Computed values

With PBEsol+DMFT, we obtain for tetragonal HfNbRuZn (I4/mmm) a highest long-lived on-site d-electron moment in the paramagnetic (PM) phase of 0.187 μB, a largest unscreened (instantaneous) d-shell local moment of 1.777 μB and a m*/m_band of 1.143.
Calculations on Ga4BP4Sb (R3m) (at 3 GPa) with r²SCAN+SOC yield a volume of 19.4 Å³/atom.
With PET-MAD-S 1.6 (machine-learned potential), we obtain for tetragonal TaIr2Cu (I4/mmm) ((001)-plane biaxial strain: +1.6%) a lowest zone-centre optic mode frequency (negative when imaginary) of 132.9 1/cm.
Calculations on orthorhombic Y2NiSi (Amm2) (in the unit cell of Y2IrSi) with MACE-MPA-0 (machine-learned potential) (remark: without LO-TO splitting) yield a highest phonon wavenumber at q = 0 (without LO–TO splitting) of 257 1/cm.
Calculations on rhombohedral Hg4CdSeTe4 (R3m) (shear strain of +1.2% between the [11-20] and [0001] directions) with DFT (r2SCAN) yield a strain energy Es of 0.173 meV atom⁻¹ and a stress in shear of 0.136 GPa.
With GFN1-xTB (tight binding), we obtain for orthorhombic ordered Ge0.75Si0.25 (Pmma) ((010)-plane biaxial strain: -3%) a lowest zone-centre optic mode frequency (negative when imaginary) of 56.10 1/cm.
With DFT (PBEsol), we obtain for rhombohedral CaMnSi2O6 (R-3) (-3% strain applied along the [11-20] axis) a largest atomic spin magnetic moment of 4.274 μB, a strain energy Es of 3.369 meV atom⁻¹ and a uniaxial tensile stress (negative in compression) of -2.796 GPa.
With PBEsol+SOC, we obtain for KNaIn2IBr3 (Pm) (remark: doubtful: it includes the strain energy of another functional's geometry) an E_mix (ref. KNaIn2I4 and KNaIn2Br4, both P2/m) of 1.386 meV atom⁻¹.
Calculations on PdWP2 (P63/mmc) (on the lattice of NiWP2) with DFT (r2SCAN) yield an electronic density of states near the Fermi level (within about 0.2 eV) of 0.217 states/eV per atom.
With SCAN+rVV10, we obtain for trigonal K2BaMnBr6 (P-3m1) a net magnetization of 0.50 μ_B/atom.
Calculations on tetragonal Ga2AlP2As (I-4m2) with GFN1-xTB (tight binding) yield a lowest zone-centre optic mode frequency (negative when imaginary) of 71.96 1/cm.
With HSE06+D3, we obtain for trigonal Hf2SnSe6 (P-3m1) (remark: without LO-TO splitting) a highest phonon wavenumber at q = 0 (without LO–TO splitting) of 272 1/cm.
With PET-OMat-S (machine-learned potential), we obtain for monoclinic HgMnSSe (Cm) (remark: not the ground state) a bulk modulus B of 50 GPa.
With mBEEF, we obtain for tetragonal VFePtPd (I-4m2) (remark: doubtful) a calculated energy band gap of 0.00 eV.
With DFT (r2SCAN), we obtain for ScZn2GaAl (Imm2) a Debye characteristic temperature from elastic data of 412.7 K.
Calculations on monoclinic TaNbCSe2 (C2/m) with rVV10 yield a lowest zone-centre optic mode frequency (negative when imaginary) of 94.81 1/cm.
Calculations on NbSiP (P4/nmm) with vdW-DF-C09 yield a volume of 15.1 Å³/atom.
With DFT (LDA), we obtain for rhombohedral ordered YTe0.5Se0.5 (R3m) (+0.75% strain applied along the [11-20] axis) an electronic density of states near the Fermi level (within about 0.2 eV) of 0.206 states/eV per atom.
With r²SCAN+SOC, we obtain for monoclinic BaMg2Pb3S6 (C2/m) a volume of 24.7 Å³/atom.
Calculations on orthorhombic CsCoS2 (Immm) (-3.6% strain applied along the [001] axis) with DFT (r2SCAN) yield an electronic density of states near the Fermi level (within about 0.2 eV) of 0.424 states/eV per atom, a spin polarisation near the Fermi level of 57.73 %, a largest atomic spin magnetic moment of 2.519 μB, a strain energy Es of 2.489 meV atom⁻¹ and a uniaxial tensile stress (negative in compression) of -0.760 GPa.
Calculations on monoclinic RbSiH2 (C2) ((100)-plane biaxial strain: +1%) with DFT (PBEsol) (remark: without LO-TO splitting) yield a highest phonon wavenumber at q = 0 (without LO–TO splitting) of 1875 1/cm.
With r²SCAN+SOC, we obtain for MgZnSn2P3Sb (P1) a calculated energy band gap of 0.82 eV.
Calculations on orthorhombic Ba2FeO3 (Immm) with DFT (r2SCAN) yield an electronic density of states near the Fermi level (within about 0.2 eV) of 0.111 states/eV per atom, a spin polarisation near the Fermi level of 60.78 % and a largest atomic spin magnetic moment of 3.468 μB.
With DFT (PBEsol), we obtain for monoclinic CsRb2InBr3Cl (Pm) ((001)-plane biaxial strain: -1.6%) (remark: without LO-TO splitting) a highest phonon wavenumber at q = 0 (without LO–TO splitting) of 137 1/cm.
Calculations on Sc2GeS4 (C2/m) with PET-MAD-S 1.6 (machine-learned potential) yield a polycrystalline shear modulus in the Voigt-Reuss-Hill approximation of 34.75 GPa, a Hill-averaged Young's modulus of 86.51 GPa, a Poisson's ratio (Hill) of 0.245, an aggregate compressional wave velocity VP of 5.668 km/s, a vt (polycrystal) of 3.295 km/s and a Debye characteristic temperature from elastic data of 391.1 K.
With DFT (PBEsol), we obtain for cubic HfCu4Zn (F-43m) a polarization-averaged intraband plasma energy of 2.135 eV, a direction-averaged ρλ of 45.10 10⁻¹⁶ Ω m², a Poisson's ratio (Hill) of 0.301, an aggregate compressional wave velocity VP of 4.923 km/s, a vt (polycrystal) of 2.628 km/s and a Debye characteristic temperature from elastic data of 369.9 K.
Calculations on cubic AlSe (Fm-3m) with OFR2 yield a volume of 19.8 Å³/atom.
Calculations on monoclinic Ag2HgSnSSe3 (Cm) with DFT (r2SCAN) yield an E_form of -0.30 eV/atom.
With vdW-DF3-opt2, we obtain for Hf4ZnSnO2 (P-6m2) a volume of 15.8 Å³/atom.
Calculations on tetragonal LaLuCu2O2Te2 (P4mm) with r²SCAN+D3(BJ)-ATM (remark: without LO-TO splitting) yield a highest phonon wavenumber at q = 0 (without LO–TO splitting) of 460 1/cm.
Calculations on TiAuIn2 (P4/mmm) (-1.2% uniaxial strain along [001]) with mTASK yield a calculated energy band gap of 0.00 eV.
With DFT (r2SCAN), we obtain for tetragonal MnPt8 (I4/mmm) (shear strain of +4.5% between the [100] and [001] directions) a lowest zone-centre optic mode frequency (negative when imaginary) of 92.19 1/cm.